Computed values

gaseous Ru(CO)3(N2), name: tricarbonyl(dinitrogen)ruthenium; ωB97M-V//ωB97X-D3(BJ) (remark: not checked against measurements; unsure, as CCSD(T) disagrees); adiabatic ionization potential 7.01 eV
gaseous Ga(NMe2)2, name: bis(dimethylamido)gallium; B2GP-PLYP-D3(BJ)//ωB97X-D3(BJ) (remark: not checked against measurements); adiabatic ionization potential 6.13 eV; E(neutral) − E(anion) with both at the neutral equilibrium geometry 1.03 eV; adiabatic electron affinity 1.57 eV; anion vertical detachment energy 1.90 eV